r²SCAN gives an amorphous Ta0.6Mg0.4O1.9 gate dielectric on GaN (remark: a learned potential made the glass) a density ρ of the insulating film of 6.147 g/cm^3 and a high-frequency dielectric constant of the insulator of 3.558.
r²SCAN predicts that an amorphous Hf0.9Ga0.1O1.42N0.35 gate dielectric on GaP (remark: a learned potential made the glass; this method failed its lab check) has a density ρ of the insulating film of 9.037 g/cm^3 and a high-frequency dielectric constant of the insulator of 4.696.